Simulation summary

With BLYP, we obtain for Al₄CuNiW₂ in #47 a density of electronic states g(E) within roughly 0.4 eV on either side of the Fermi level of 0.480 states/eV per atom. Experiment gives GaP0.6As0.4 (alloy, F-43m) a smallest direct gap of 2.16 eV (polycrystal, 1e+17 carriers per cm³, 300 K, electroreflectance). With r²SCAN+D4, we obtain for an ordered GaP₀.₆As₀.₄(100) slab in #44 (3.9 Å thick layer) a calculated lowest direct band-gap energy E_dir of 2.085 eV. Calculations on a 2D sheet of B₂O₉S₂ in #5 (1-layer slab) with r²SCAN+D3(BJ) yield a cleavage energy E_cl of 0.21 J/m2. Calculations on Ga substituting for Pb (site 2 of 2) in Pb6S5 in C2/m (1 in 18) with GGA-PBEsol yield a density of electronic states g(E) within roughly 0.4 eV on either side of the Fermi level of 0.224 states/eV per atom. Calculations on the neutral Cᵢ defect in CGa₄N₃Zr₈ in #164 (48-atom supercell, referenced to the pure elements) with GGA-PBEsol yield an E_f of 1.76 eV. Calculations on the Rh_{Ir} defect in Ba₃C₃IrN₃ in #176 (1/4 substitution) with r²SCAN yield a lattice parameter a of 9.267 Å, a lattice constant c of 5.800 Å, a ⟨d_NN⟩ (dopant site, 3-fold coordination) of 1.900 Å and a relative variation of the volume per atom of 0.123 %. Calculations on the neutral Tiᵢ defect in TiTe (titanium monotelluride) in #129 (32-site supercell) with r²SCAN+D3(BJ) yield a maximum host-atom displacement of 0.237 Å. With WC, we obtain for the neutral Se_{Te} defect (site 1 of 3) in Pb₆SSe₂Te₃ in #156 (36-atom supercell, referenced to the pure elements) (remark: doubtful: it includes the strain energy of another functional's geometry) an E_f of -0.29 eV.